Computed values

formula, symmetry, functional, volume [Å³/atom]
CrS2, Pa-3, MACE-MPA-0 (machine-learned potential), 15.8